Computed values

Task: estimate the optB88-vdW//r2SCAN+rVV10 result for an inhibitor layer of butylphosphonic acid (bound by BuPO3H2 + OH* → PC4H10O3* + H2O) on amorphous WO3 with 4.1 OH per nm² (a model of tungsten's native oxide) (1.46 nm² cell) (remark: r2SCAN+rVV10 missed its lab check on layers' densities and losses; one more molecule would fit; one patch of a glass that a learned potential made).
Answer: differential reaction energy per molecule between coverages of 0.7 and 1.4 nm⁻² -1.24 eV and differential reaction energy per molecule between coverages of 1.4 and 2 nm⁻² -0.69 eV

Task: estimate the LDA result for wurtzite AlN with Sc on 8.33% of the cation sites ((0001) film at +3% biaxial strain, one quasi-random Al44Sc4N48 cell, uniform polarization reversal through the layered hexagonal structure) (remark: the same calculation in r2SCAN+rVV10 missed its lab check; real films switch at far lower fields).
Answer: intrinsic coercive field from the maximum slope of the switching path, forward 17.0 MV/cm and intrinsic coercive field from the maximum slope of the switching path, backward 17.0 MV/cm

Q: What does harmonic transition-state theory on r2SCAN+rVV10//rev-vdW-DF2 give for the reaction cyclo[CH2CH2CH2CHCHCH]* → chd* + H* on Ru/Si-terminated CsCl-type RuSi(110) (chd: 1,3-cyclohexadiene) (remark: the same calculation in rev-vdW-DF2 missed its lab check on barriers)?
A: The log10(k_1/s⁻¹), forward step, T = 200 °C is 6.6, the log10(k_1/s⁻¹), forward step, T = 300 °C is 7.7, the log10(k_1/s⁻¹), forward step, T = 400 °C is 8.5 and the 300 °C reverse rate constant per site at unit coverages, log10(k/s⁻¹) is 5.9.

Task: estimate the ωB97M-V//ωB97X-D3(BJ) result for gaseous RuClBr2 (name: dibromochlororuthenium).
Answer: electronic energy of the S = 5/2 state relative to the S = 3/2 state 0.36 eV and change in electronic energy from quartet to doublet 0.42 eV

Task: estimate the PBE0-D3(BJ)//ωB97X-D3(BJ) result for the gas-phase dissociative electron attachment e⁻ + CHClBrI → CHClI⁻ + Br (remark: not checked against measurements).
Answer: minimum energy thermochemically required for the reaction at 0 K 0.93 eV

Task: estimate the optB88-vdW//rev-vdW-DF2 result for the reaction MoCl* → Mo* + Cl* on Si-terminated tetragonal MoSi2(112) precovered with 7.3 Si per nm² (surface cell area 1.24 nm²) (remark: the same calculation in rev-vdW-DF2 missed its lab check on clean surfaces' barriers; the saddle has no imaginary mode on a rigid slab; the surface itself rearranges; the layer rearranges into a higher form than its reference, and a lower one may exist; the search may have missed a lower arrangement of the layer).
Answer: transition-state energy relative to that on the clean surface, both referenced to the gas phase -0.72 eV

Q: What does HSE06 give for Ca and Zr co-doped wurtzite Al0.75Sc0.25N (2.08% and 2.08% of cation sites, respectively) (stress-free, Al34Sc12ZrCaN48 SQS supercell, one configuration) (remark: the same calculation in r2SCAN+rVV10 missed its lab check)?
A: The k_t² is 16.1 %.

Task: estimate the ωB97M-V//ωB97X-D3(BJ) result for the pre-reaction complex of the gas-phase protolysis MoF6 + (CH3)3CNH2 → Mo((CH3)3CNH)F5 + HF (calculated as a singlet) (remark: not checked against measurements).
Answer: ΔH(298 K) relative to separated reactants -63.4 kJ mol⁻¹

Q: What does harmonic transition-state theory on r2SCAN+rVV10//rev-vdW-DF2 give for scission of surface-bound MoO(C6H6) into surface-bound MoO and C6H6 on Mo(110) (remark: the same calculation in rev-vdW-DF2 missed its lab check on barriers; the saddle has no imaginary mode on a rigid slab)?
A: The log10(k_1/s⁻¹), forward step, T = 200 °C is 5.5, the log10(k_1/s⁻¹), forward step, T = 300 °C is 6.8, the log10(k_1/s⁻¹), forward step, T = 400 °C is 7.6 and the 300 °C reverse rate constant per site at unit coverages, log10(k/s⁻¹) is 9.4.

Task: estimate the PBEsol ΔSCF on r2SCAN geometries result for an Al atom occupying a Si lattice site in hafnon (hafnium orthosilicate) (charge -1, atom: O with 1 Al at 1.72 Å and 2 Hf at 2.03 to 2.18 Å, 1.7 Å from the defect) (remark: such values missed their lab check).
Answer: O 1s core-level shift relative to the perfect crystal -1.18 eV

Task: estimate the RPBE//rev-vdW-DF2 result for CH2CC* on Al/Ir-terminated IrAl(110) (remark: the same calculation in rev-vdW-DF2 missed its lab check).
Answer: formation energy relative to CH4(g) and H2(g) 4.95 eV

Task: estimate the r2SCAN+rVV10 result for a gain peak (mostly the O-C stretch of CH3 bonded to O; the lower in wavenumber of 2 such) in the infrared difference spectrum (after less before, reacting groups only, field normal to the surface, 20 cm-1 line width) of the step O-H* + Hf(OMe)4 → O-Hf(OMe)3* + MeOH on hydroxylated α-Al2O3(0001), with 15.3 bridging OH per nm² (1.4 nm² cell) (remark: not checked against measurements; the product may have lower forms).
Answer: increase in I_IR per cell, reported as one line of the same peak amplitude 69 km/mol